First-principles data

r2SCAN gives a neutral Pd-site vacancy (VPd) in Cu4PdY5 (P4/mmm) (vs. pure elements, 40 atoms/cell) a defect formation enthalpy ΔH_f of 2.2 eV.

BEEF-vdW gives a (010)-oriented ordered In0.5Al0.5Se surface (Cc) (4.3 Å thick) a valence band maximum below the vacuum level of 5.2 eV.

rVV10 gives Sn on the P site (SnP) in HgAsP (P3m1) (on 1 of 9 sublattice sites) a D(E) averaged from about 0.4 eV below to about 0.4 eV above E_F of 0.136 states/eV per atom.

r2SCAN gives a (10-10)-oriented Zn3Au2 surface (P-3m1) (11.1 Å thick) a mean nearest-neighbour distance of 2.554 angstrom, a distance between the top and bottom atomic planes of the slab of 9.688 angstrom and a minimum nearest-neighbour distance of 2.521 angstrom.

r2SCAN gives a (010)-oriented RuVO3 surface (P-1) (16.9 Å thick) (remark: doubtful) a vacuum work function of 4.4 eV.

LDA predicts that As on the P site (AsP) (next to 6 Rh and 3 Ti) in RhTiP (P31m) (on 1 of 9 sublattice sites) has a D(E) averaged from about 0.4 eV below to about 0.4 eV above E_F of 0.679 states/eV per atom.

As measured, undoped LaGaO3 (orthorhombic perovskite, Pnma) has a band gap of 4.4 eV. PBE0 gives vanadium on the La site in rhombohedral lanthanum gallate (R-3c) (on 1 of 6 sublattice sites) (remark: doubtful) a calculated max. energy gap near E_F of 4.035 eV.

HSEsol gives Rh substituting for Mo in A15 Mo3Si (Pm-3n) (1 in 24) a D(E) averaged from about 0.4 eV below to about 0.4 eV above E_F of 0.411 states/eV per atom.